Simulation summary

Ti4CSb2 (I4/mmm), (001) surface, 7.0 Å film; PBEsol+DMFT; calculated band gap: 0.0 eV
GeSb2Se2Te2 (Cm), substitutional iodine on the tellurium site (next to 3 Sb), 1 in every 12 substituted; rVV10; unit-cell parameter a: 7.343 Å; cell length b: 4.252 Å; cell length c: 27.24 Å; mean distance between the dopant and its 3 nearest neighbours: 3.248 Å; relative change in mean atomic volume: 0.981 %